| Compound | Symmetry | Case | Theory | Remark | Result |
|---|---|---|---|---|---|
| Nb6SeS | Pm-3 | - | revTPSS | doubtful: it includes the strain energy of another functional's geometry | energy of mixing ΔE_mix (reference states: Nb3S and Nb3Se, both in space group Pm-3n) 5.420 meV atom⁻¹ |
| NbPd14Au | P4/mmm | neutral Pd vacancy (site 2 of 5), 32-atom cell, from the pure elements | hybrid DFT (HSE06) | doubtful: it includes the strain energy of another functional's geometry | formation energy 1.27 eV |
| orthorhombic Mo2WNb | #71 | - | DFT (PBEsol) | - | lowest ω_opt(Γ) (< 0 if imaginary) 163.9 cm^-1 |
| hexagonal Pd5Pt | #187 | - | DFT (PBEsol) | - | lowest ω_opt(Γ) (< 0 if imaginary) 31.39 cm^-1 |
| LuAlO3 | Imma | - | DFT (r2SCAN) | - | lattice parameter a 5.167 Å; unit-cell parameter b 7.413 Å; unit-cell parameter c 5.179 Å |
| monoclinic GaRu2Ni2Y4 | #8 | - | r2SCAN+rVV10 | - | density of states N(E) averaged over approximately E_F ± 0.4 eV 0.691 states/eV per atom |
| monoclinic CsAsH | #12 | (010) surface plane, 14.1 Å film | hybrid DFT (HSE06) | - | theoretical smallest direct gap 0.759 eV |
| 2H-NiBaO3 | - | Mo incorporated on the Ni sublattice (Mo_{Ni}), 12.5% Mo | WC | - | theoretical maximum bandgap in the neighbourhood of the Fermi energy 0.522 eV; theoretical HOMO-LUMO energy gap ΔE_HL 0.522 eV |
| Pt2Al3 | P-3m1 | Ga substituting for Al (6-fold site), 1 in 27 | DFT (r2SCAN) | - | substitution energy E_sub 0.77 eV |
| A15 SnTa3 | - | Ca incorporated on the Sn sublattice (Ca_{Sn}), 1 in 8 | DFT (r2SCAN) | - | density of states N(E) averaged over approximately E_F ± 0.4 eV 0.887 states/eV per atom |
| C40 WSi2 | - | Ge incorporated on the Si sublattice (Ge_{Si}), 1 in 18 | r2SCAN+D3(BJ)-ATM | - | substitution energy E_sub 0.86 eV |
| monoclinic ordered MoS1.5Te0.5 | #12 | - | r2SCAN+D3(BJ)-ATM | doubtful | m_e* 0.66 mₑ |